Computed values

At the vdW-DF2 level, Nb5CrN6 [C2/m] (remark: not the ground state) shows a theoretical electronic band gap of 0.00 eV.